Q: What does r²SCAN give for interstitial B at the coincidence interface of B20 CoSi(001) with Ta-terminated WC-type TaN(0001) (areal solute density 1/1.54 nm⁻², commensurate 8:21 surface cells, θ = 0°, ε(TaN) = -0.5%, -1.5%) (remark: not checked against measurements; an idealized interface, with no sites tried inside the TaN; r2SCAN probably overstates its magnetism; the host has moments that may be an artifact; the interface was relaxed in a higher electronic state; the conductor would break within itself first)?
A: The EFS^seg, bulk CoSi interstitial site to TaN fracture surface (negative if bound) is -2.83 eV.